Computed values

Si(111), with one H on each top Si atom, etch step (*Si)GeH2Cl → *SiCl + GeH2(g) (GeH2 leaving), 1.15 nm² cell by r2SCAN+rVV10 (remark: this method missed its lab check on barriers; the products lie above the transition state; the saddle covers only part of the step) => E_a 1.76 eV, largest cumulative energy rise from any state to a later one on the reaction and desorption pathway 2.01 eV
amorphous Si₂N₂O surface terminated with 1.7 NH₂, 3.4 OH and 3.4 NH groups per nm², reaction O-H* + HfCp(NMe2)3 → O-Hf(C5H5)(NMe2)2* + HNMe2 (HfCp(NMe2)3 = (cyclopentadienyl)tris(dimethylamido)hafnium), 1.18 nm² supercell by optB88-vdW//r2SCAN+rVV10 (remark: r2SCAN+rVV10 missed its lab check on barriers; its edge-sharing tetrahedra may be unusually reactive; one patch of a glass that a learned potential made; the slab has a lower form) => reaction barrier from the adsorbed state 0.08 eV, saddle-point energy relative to the isolated reactants -1.06 eV
Si₀.₅Ge₀.₅(100)-(2×1) with its dimer atoms each bearing one H, etch step (*Si)SiF3 + HF(g) → *SiH + SiF4(g) (HF breaking the last Si-Si back bond; once the site has reacted with 2 HF), Si site, starting bond distances to F/F/F/Si = 1.58/1.59/1.59/2.33 Å, 1.22 nm² cell by ωB97M-V//r2SCAN+rVV10 with a CCSD(T) cluster correction (remark: r2SCAN+rVV10 missed its lab check on barriers; one random arrangement of the alloy) => energy barrier from the adsorbed state 1.87 eV, ΔE_TS (relative to the separated reactants) 1.59 eV, reverse activation barrier relative to the adsorbed products 3.45 eV
a-Si₃N₄ with 4.3 NH₂/nm² and 4.3 NH/nm², reaction N-H* + SiMe3(NMe2) → N-SiMe3* + HNMe2 (SiMe3(NMe2) = (dimethylamino)trimethylsilane), 1.16 nm² supercell by r2SCAN+rVV10 (remark: this method missed its lab check on barriers; its edge-sharing tetrahedra may be unusually reactive; one patch of a glass that a learned potential made; the slab has a lower form) => reaction barrier from the adsorbed state 1.38 eV, saddle-point energy relative to the isolated reactants 0.67 eV
a-SiO₂ at a surface coverage of 4.1 OH/nm², reaction O-H* + WF6 → O-WF5* + HF (first ligand exchange), 1.45 nm² supercell by HSE06-D3(BJ)//r2SCAN+rVV10 with a ωB97M-V cluster correction (remark: r2SCAN+rVV10 missed its lab check on barriers; one patch of a glass that a learned potential made) => reaction barrier with respect to the adsorbed initial state 0.67 eV, ΔE_TS (vs. separated reactants) 0.04 eV, activation barrier for the reverse reaction, starting from the adsorbed products 0.44 eV, overall barrier E_b (biggest climb from any state to a downstream state, up to and including desorption) 0.71 eV
a-HfO₂ with a surface OH coverage of 6.7 per nm², reaction WCl5 → WCl4* + Cl*, 1.19 nm² supercell by ωB97M-V//r2SCAN+rVV10 (remark: r2SCAN+rVV10 missed its lab check on barriers; a higher saddle may lie on the way; includes a rearrangement of the surface; one patch of a glass that a learned potential made; other bonds change too) => reaction barrier from the adsorbed state 0.41 eV